- the gas-phase reaction NH2CH2CH2NH2 → 2 CH2NH2: r2SCAN-D4//PBE0-D3(BJ) (remark: not checked against measurements) ΔH_298K of reaction 278.4 kJ mol⁻¹
- Cr + Fe system (two neutral atoms in free space), spin-polarized (unrestricted), lowest state found: scalar-relativistic r2SCAN ⟨S²⟩(R = 0.2 Å) 2.00, ⟨S²⟩(R = 0.25 Å) 0.55, ⟨S²⟩(R = 0.3 Å) 0.39, ⟨S²⟩(R = 0.35 Å) 0.00, ⟨S²⟩(R = 0.4 Å) 0.00, ⟨S²⟩(R = 0.45 Å) 2.01
- Pca2₁ HfO2 with Lu on 12.5% and Ta on 12.5% of the cation sites, mechanically free, single SQS configuration Hf24Lu4Ta4O64, uniform polarization flip, spacer layers turn polar and polar layers turn into spacers: LDA (remark: the same calculation in r2SCAN+rVV10 missed its lab check; another path to the same state is lower; real films switch at far lower fields) E_c (intrinsic, max. path slope, forward) 18.2 MV/cm, backward intrinsic coercive field (maximum-slope estimate from the switching path) 18.1 MV/cm
- an extra Tl atom in hydrogenated amorphous silicon nitride (SiN:H) with 20% H, charge +2, Fermi level at mid-gap, mean over cells' lowest sites: HSE06 on r2SCAN geometries (remark: not checked against measurements; the glass is a bond-switching model; charge or spin leaves the guest in some cells; an electronic state is unsure; the guest binds to a flaw of the glass in some cells; this method may prefer other sites) solution energy relative to an isolated Tl atom 1.35 eV
- the Al vacancy on Al-terminated L12 Al3Zr(110), ideal cut, lowest-energy termination: RPBE + transition-state theory with r2SCAN vibrations (remark: the same calculation in r2SCAN missed its lab check on pure metals' adatoms) log10[D_d (cm²/s)] along [001] at T = 300 °C -9.3, log₁₀ δD (surface mass transport, cm³/s, 100 °C, along [001], stoichiometric) -25.5, log₁₀ δD (surface mass transport, cm³/s, 300 °C, along [001], stoichiometric) -19.9, log₁₀ δD (surface mass transport, cm³/s, 400 °C, along [001], stoichiometric) -18.4
- wurtzite AlN with Ca on 16.7% of the cation sites and Si on 16.7% of the cation sites, (0001) film at -2% biaxial strain, one quasi-random Al32Ca8Si8N48 cell: HSE06 on r2SCAN+rVV10 geometries (remark: this method missed its lab check) calculated VBM–CBM gap (counting any defect levels) 3.82 eV
- dehydrated surface of amorphous SiO2 bearing strained, exposed Si centers and 1.4 free OH groups per square nanometer, GeCl4 adsorbed, 1.45 nm² of surface per supercell: rev-vdW-DF2//r2SCAN+rVV10 (remark: not checked against measurements; one patch of a glass that a learned potential made; the slab has a lower form) adsorption energy for molecular (undissociated) adsorption, negative if favorable -0.49 eV
- loss of Cl from Al(N(CH3)2)3Cl* to form Al(N(CH3)2)3* + Cl* on the NiAl(110) facet with a mixed aluminum–nickel top layer: optB88-vdW//rev-vdW-DF2 (remark: the same calculation in rev-vdW-DF2 missed its lab check) E_TS − E_IS, with the adsorbed reactant as initial state 0.68 eV
- amorphous In-Ga-O with In:Ga = 1:5, O atom (bonded to 1 In and 2 Ga; 3.80 Å from the defect) at an O vacancy holding one H (charge -1; as H on metal; the missing O was bonded to 1 In and 3 Ga; nearest metals Ga at 1.5 Å, Ga at 2.1 Å, Ga at 2.1 Å, In at 2.3 Å and In at 3.5 Å): HSE06 on r2SCAN geometries (remark: such values missed their lab check; a learned potential made the glass; metals trap two of the electrons, and in HSE06 such forms are almost never as stable as charge +1) ¹⁷O quadrupolar coupling constant C_Q 5.95 MHz
- single W atom on free-standing monolayer 1H-MoS2 with a V_MoS6 vacancy complex (one Mo and its six S neighbours missing), at the transition state for crossing the sheet: r2SCAN+rVV10 ΔE_def(sheet) 1.66 eV
- Ru(C2H5)Cp(CO)2 adsorbed on Ru(0001) precovered with 3.8 NH per nm², 1.59 nm² cell: rev-vdW-DF2 (remark: this method missed its lab check on clean surfaces) chemisorption or physisorption energy (negative if bound) -2.34 eV, adsorption energy relative to that on the clean surface (positive = destabilized) 0.47 eV
- NiCl2(10-14) surface, reaction Ni* + 2 Cl* + 2 HCOOH(g) → Ni vacancy + Ni(HCOO)2(g) + 2 HCl(g) at a top Ni atom (originally bonded to 5 Cl), periodic surface cell, 1.44 nm² in area: HSE06-D3(BJ)//r2SCAN+rVV10 (remark: r2SCAN+rVV10 missed its lab check on which materials etch; another spin state is close in energy) net reaction energy per atom removed 3.75 eV